initially bare Ru(10-10), after adsorbing 8.7 N per nm², 0.92 nm² cell
functional: r²SCAN+rVV10
remark: from a provisional projection; r2SCAN+rVV10's magnetism here may be an artefact
mean ICOHP of the intact back bonds to Ru before the modification (surface Ru bonded to 1 N of the added atoms): -1.56 eV
mean ICOHP of the intact back bonds to Ru after the modification (surface Ru bonded to 1 N of the added atoms): -1.41 eV

slab of Ge(111) whose top-layer atoms are each capped with one H, etch step (*Ge)3GeH + MeOH(g) → (*Ge)3Ge(OCH3) + H2(g) (MeOH replacing H), 1.25 nm² cell
functional: HSE06-D3(BJ)//r²SCAN+rVV10 with a ωB97M-V cluster correction
remark: not checked against measurements
adsorption energy before reaction (negative if bound): -0.20 eV
reaction energy (from the separated reactants to the separated products): -0.08 eV
reaction energy (from the separated reactants to the adsorbed products, before desorption): -0.15 eV
desorption energy of the gaseous product: 0.07 eV

rearranged model of F-containing a-Al₂O₃ with O replaced at an areal density of 3.6 nm⁻² by 2 F per O, reaction O(surface) + 2 HF(g) → 2 F(surface) + H2O(g), 1.11 nm² cell
functional: RPBE//r²SCAN+rVV10
remark: not checked against measurements; a rebuilt layer, which a real surface needn't reach; one patch of a glass that a learned potential made
mean reaction energy (from zero up to this coverage): -0.93 eV
mean reaction energy (from 2.7 per nm² up to this coverage): -0.16 eV

nitrided SiO₂ layer on the basal faces of 4H-SiC, Si atom (bonded to 2 O at 1.57 to 1.60 Å, 1 H at 1.64 Å and 1 N at 1.66 Å; 3.0 Å from the defect's centre; 1.4 Å into the amorphous SiO2 from the interface at the Si face (0001) of 4H-SiC) at an O vacancy (charge +1; spin moment 1 μB; 2.0 Å into the amorphous SiO2 from the interface at the Si face (0001) of 4H-SiC) in a stack
functional: HSE06 ΔSCF
remark: atoms' shifts narrowly missed their lab check; one small model of the interface; the mean of any spin-split line; atoms move off their sites; the carrier is trapped on other atoms nearby; the frozen core made Si's shifts 12% too large in test molecules; includes this model's interface dipole
core-level Si 2p binding-energy shift (relative to the mean line inside the 4H-SiC without the defect): 2.55 eV